The (11-20) surface of InGa2Al2Sb5 in R3m (4.5 Å film) was studied in DFT (r2SCAN) (remark: doubtful: it includes the strain energy of another functional's geometry), where its surface energy σ equals 0.45 J m⁻².
Within DFT-PBE, the (11-20) surface of PtAgCu3 in R3m (8.2 Å film) is found to have a surface energy σ of 1.38 J m⁻².
Within DFT-PBE, the (100) surface of Ni2GaAs in Pmn21 (3.4 Å film) (remark: doubtful: it includes the strain energy of another functional's geometry) is found to have a surface energy σ of 0.96 J m⁻².
Experiment gives ZrO2 (tetragonal, P42/nmc) a mean surface energy of 0.9 J/m² (nanostructure, surface enthalpy, nanocrystalline samples, area from XRD crystallite size, oxide melt solution calorimetry). Within DFT-PBE, a tetragonal ZrO2(100) slab (slab thickness = 10.7 Å) (remark: doubtful: it includes the strain energy of another functional's geometry) is found to have a surface energy σ of 0.95 J m⁻².
Within DFT-PBE, the (010) surface of Sc2Se3 in Pnma (7.6 Å film) is found to have a surface energy σ of 0.26 J m⁻².
The (110) surface of MnFeNi2 in Pmmm (8.3 Å film) was studied in LDA (VWN) (remark: doubtful: it includes the strain energy of another functional's geometry), where its surface energy σ equals 2.42 J m⁻².
an In2Al3As5(11-20) slab in R3m (slab thickness = 6.2 Å) was studied in DFT-PBE (remark: doubtful: it includes the strain energy of another functional's geometry), where its surface energy σ equals 0.62 J m⁻².
Within DFT (LDA), the (001) surface of Mo4GaS8 in F-43m (14.5 Å film) (remark: doubtful: it includes the strain energy of another functional's geometry) is found to have a surface energy σ of 0.73 J m⁻².
a HfZr2CN2(110) slab in I4mm (slab thickness = 6.9 Å) was studied in DFT (LDA) (remark: doubtful: it includes the strain energy of another functional's geometry), where its surface energy σ equals 1.96 J m⁻².
a Pd2GeSi(100) slab in Pmn21 (slab thickness = 3.5 Å) was studied in DFT (LDA) (remark: doubtful: it includes the strain energy of another functional's geometry), where its surface energy σ equals 1.41 J m⁻².
a CdZnSe2(11-20) slab in P3m1 (slab thickness = 4.1 Å) was studied in DFT-PBE (remark: doubtful: it includes the strain energy of another functional's geometry), where its surface energy σ equals 0.18 J m⁻².
Within MACE-MPA-0 (machine-learned potential), a W2MoSi6(001) slab in C222 (slab thickness = 6.6 Å) is found to have a surface energy σ of 1.79 J m⁻².